DFT results

PBEsol on HSE06 geometries gives Ge replacing N (Ge_{N}) in AlN (charge 0, spin 1/2, about C1 symmetry, nucleus: Al with 3 N at 1.85 to 1.89 Å and 1 Ge at 2.27 Å, 2.27 Å from the atom with the most spin) a ²⁷Al CQ of 4.94 MHz and an atomic spin population (Voronoi partitioning) of 0.088 electrons.